Task: estimate the GGA-PBE result for YTaO4 (yttrium tantalum oxide) [F222, no. 22].
Answer: unit cell dimension a 5.681 Å, b lattice parameter 5.682 Å, cell parameter along the c axis 11.15 Å, crystallographic density Dx 6.162 g/cm^3, average nearest-neighbor distance ⟨dNN⟩ 2.028 Å and mean interatomic distance between tantalum and its 6 nearest neighbouring atoms 2.013 Å
In the lab, YTaO4 (phase not stated) shows a density of 7.5 g/cm³ (Nb-activated phosphor).

Task: estimate the GGA-PBEsol result for Ga3AlP3As [Cm].
Answer: unit cell dimension a 12.90 Å, b lattice parameter 3.889 Å, cell parameter along the c axis 6.736 Å, crystallographic density Dx 4.033 g/cm^3, average nearest-neighbor distance ⟨dNN⟩ 2.365 Å and mean interatomic distance between aluminum and its 4 nearest neighbouring atoms 2.376 Å

Task: estimate the PBE+D3(BJ) result for Te [C2, no. 5] (with +1.5% equibiaxial strain applied parallel to (11-20)).
Answer: unit cell dimension a 7.569 Å, b lattice parameter 4.276 Å and cell parameter along the c axis 6.050 Å

Q: What does GGA-PBE give for Sn on the Sb site (site 2 of 3) in a sheet of ScSb3Se2Te4 (1 out of 6)?
A: The unit cell dimension a is 4.154 Å, the b lattice parameter is 7.377 Å, the thickness between the outermost atoms is 7.067 Å, the ⟨d⟩ from the doped site to its 6 NNs is 2.983 Å and the relative change in area per atom is 0.057 %.

Q: What does GGA-PBE give for In substituting for Zn in MgZnO2 [Cmmm] (under +1.6% of biaxial strain in the (001) plane ({001} on the underlying tetragonal axes), 1 in 8)?
A: The unit cell dimension a is 7.994 Å, the b lattice parameter is 8.017 Å, the cell parameter along the c axis is 3.308 Å, the ⟨d⟩ from the doped site to its 4 NNs is 2.123 Å and the volumetric strain based on volume per atom is 1.673 %.

Task: estimate the GGA-PBEsol result for Ge5Si2C [P3m1, no. 156].
Answer: unit cell dimension a 3.763 Å, cell parameter along the c axis 12.54 Å, crystallographic density Dx 4.654 g/cm^3, average nearest-neighbor distance ⟨dNN⟩ 2.269 Å and min. internuclear distance 2.036 Å

Task: estimate the rev-vdW-DF2 result for WMoO6 [Pm].
Answer: unit cell dimension a 3.842 Å, b lattice parameter 3.740 Å, cell parameter along the c axis 7.292 Å, crystallographic density Dx 6.128 g/cm^3, average nearest-neighbor distance ⟨dNN⟩ 1.788 Å and conventional-cell β 103.6 deg

Task: estimate the r²SCAN result for Hf on the Nb site in Zr3NbC4 (zirconium niobium carbide) [R-3m, no. 166] (1 out of 4).
Answer: unit cell dimension a 3.293 Å, cell parameter along the c axis 32.33 Å, ⟨d⟩ from the doped site to its 6 NNs 2.307 Å and volumetric strain based on volume per atom 0.641 %